Formula & Space group & Functional & r2SCAN BTE coherent share of κ$_{lat}$ at 300 K [%] & max-to-min anisotropy ratio of the phonon thermal conductivity at 300 K from r²SCAN BTE calculations & Smallest principal value of the lattice thermal conductivity tensor at 300 K from the Boltzmann transport equation with r²SCAN [W m-1 K-1] & Mean phonon Γ/ω (r2SCAN, 300 K) [%] & Mean κ$_{lat}$ at T = 300 K obtained by solving the phonon Boltzmann equation with r2SCAN force constants [W m-1 K-1] \\
\hline
delafossite CuScO2 & R-3m & Boltzmann equation in r2SCAN & 0.67 & 1.50 & 19.24 & 1.6 & 22.44 \\